r2SCAN meta-GGA run on monoclinic LaCe3Y2N6 in C2/m, #12 finished: volume = 16 Å^3/atom